crystal & space group & system & method & remark & result & experiment \\
\hline
HfTa₂O₆ & P3̄m1, trigonal & - & MACE-MPA-0 (machine-learned potential) & doubtful: it relaxed to a cell whose proportions differ from the given one's by over 8% & lowest zone-center optical phonon frequency (negative if imaginary) 61.16 cm-1 & - \\
WMoCu₃Al₃ & Pmm2, orthorhombic & under uniaxial strain of +1.6% in the [100] direction & GGA-PBE & - & calculated energy band gap 0.00 eV & - \\
YCo5 & P6/mmm & -2.25% uniaxial strain along [0001] & LDA & - & calculated energy band gap 0.00 eV & - \\
tantalum pentoxide & Cmmm, orthorhombic & under uniaxial strain of +1% in the [010] direction & HSE06@PBE & - & calculated energy band gap 3.98 eV & unstrained Ta2O5 (phase not stated): band gap 4.0 eV (approximate) \\
Cu₄Cr₃NiO₈ & C2/m, monoclinic & - & PBE+U & - & average volume per atom 10.3 A^3/atom & - \\
PbZnSeTe & P3m1, trigonal & - & RPBE & - & calculated minimum direct band gap 1.034 eV & - \\
Mg₇Li & P6̄m2, hexagonal & biaxial ε_∥ = -0.5%, (0001) plane & MEAM (force field) & - & average volume per atom 22.6 A^3/atom & - \\
In₃GaTe₂Se₂ & F222, orthorhombic & biaxial ε_∥ = +1.5%, (100) plane & GGA-PBE & - & first-shell Te bond distance (max.) 2.841 Å; out-of-plane strain normal to (100) -0.614 % & - \\